DFT results

Co5Fe3 in No. 25 was studied in PBE, where its DOS within ~0.2 eV of EF equals 0.879 states/eV per atom, its spin polarization around the Fermi energy equals -66.49 % and its largest single-site spin moment (m_max) equals 2.722 μ_B.